1. Ge substituting for Ga near the a-Al2O3/a-InGa3Zn2O8 interface, at a depth of 0.6 Å in amorphous InGa3Zn2O8 from interface 1, 4-fold coordinated by O: HSE06 (remark: one site in one model; shallow levels aren't counted) lowest-formation-energy charge state across the whole amorphous InGa3Zn2O8 band gap 1 e